r²SCAN on HSE06 geometries run on wurtzite GaN in P63mc, hexagonal, complex formed by a zinc-on-gallium substitution and an iron-on-gallium substitution, charge 0, spin 2, about C1 symmetry, nucleus: N with 1 Fe at 1.95 Å and 3 Ga at 1.95 to 1.97 Å, 1.95 Å from the atom with the most spin finished: ¹⁴N NQCC = -0.79 MHz, atomic spin population (Voronoi partitioning) = 0.179 electrons
r²SCAN on HSE06 geometries run on wurtzite AlN, iridium-on-aluminum substitution, charge -2, spin 1, about C3v symmetry, nucleus: N with 3 Al at 1.84 Å and 1 Ir at 2.03 Å, 2.03 Å from the atom with the most spin finished: ¹⁴N NQCC = 1.49 MHz, atomic spin population (Voronoi partitioning) = 0.136 electrons